DFT-HSE06 predicts that interstitial N in 4H-SiC (space group P63mc) has a transition level ε(+/2+) measured from the VBM of 0.10 eV, a transition level ε(+/2+) measured down from the CBM of 3.04 eV, a transition level ε(0/+) measured from the VBM of 0.93 eV, a transition level ε(0/+) measured down from the CBM of 2.21 eV, a transition level ε(-/0) measured from the VBM of 2.08 eV and a transition level ε(-/0) measured down from the CBM of 1.06 eV.

DD-RSH-CAM predicts that K vacancy in K2Pb(OH)6 (space group R-3) (remark: further charges may be stable) has a transition level ε(-/0) measured from the VBM of 2.53 eV and a transition level ε(-/0) measured down from the CBM of 3.44 eV.

r2SCAN+rVV10 with HSE06 band edges gives the point defect Va_P in CuPt-ordered InAs0.5P0.5 (space group R3m) (at the defect's most favorable μ limit) a defect formation energy of the +1 charge state for EF at the valence band edge of 1.41 eV, a defect formation energy of the 0 charge state for EF at the valence band edge of 1.95 eV, a defect formation energy of the -1 charge state for EF at the valence band edge of 2.58 eV, a defect formation energy of the -2 charge state for EF at the valence band edge of 3.73 eV and a defect formation energy of the -3 charge state for EF at the valence band edge of 4.96 eV.

r2SCAN+rVV10 gives a random substitutional alloy of CdxZn1−xGeAs2 (x = 0.25) (space group I-42d) a heat of mixing of 6.4 meV/atom, an alloy interaction parameter of 0.136 eV per shared site, a theoretical density of 5.43 g/cm^3 and a relative volume deviation from Vegard's law of 0.0 %.

r2SCAN+rVV10 gives the (111) surface of Rb2SnCl6 (space group Fm-3m) (ending in RbCl3 over Sn) a perpendicular relaxation of the outermost chlorine atoms away from the slab's central plane of 0.01 Å and a perpendicular relaxation of the outermost rubidium atoms away from the slab's central plane of -0.19 Å.

r2SCAN with HSE06 band edges predicts that the point defect Va_Li in ULi4O5 (space group I4/m) (at the defect's most favorable μ limit) (remark: further charges may be stable) has a defect formation energy of the +1 charge state for EF at the valence band edge of 2.47 eV, a defect formation energy of the 0 charge state for EF at the valence band edge of 2.03 eV and a defect formation energy of the -1 charge state for EF at the valence band edge of 2.87 eV.

DFT-HSE06 predicts that the point defect C_i in bixbyite dysprosium oxide (remark: 4f levels left out) has a transition level ε(-/0) measured from the VBM of 3.69 eV, a transition level ε(-/0) measured down from the CBM of 1.80 eV, a transition level ε(2-/-) measured from the VBM of 4.49 eV and a transition level ε(2-/-) measured down from the CBM of 0.99 eV.

r2SCAN with HSE06 band edges predicts that the point defect Va_Li in lithium tetrafluoroaurate (space group C2/c) (remark: further charges may be stable) has a ZPL (e⁻ capture at q = 0) of 2.67 eV, a relaxation energy for electron capture in charge state 0 of 0.78 eV, an avg. phonon energy (e⁻ capture at q = 0) of 61 meV, a Huang–Rhys factor S (lower bound, electron capture, q = 0) of 12.8, a classical electron capture barrier for charge state 0 of 1.14 eV and a PL peak position for radiative electron capture by the 0 charge state of 1.89 eV.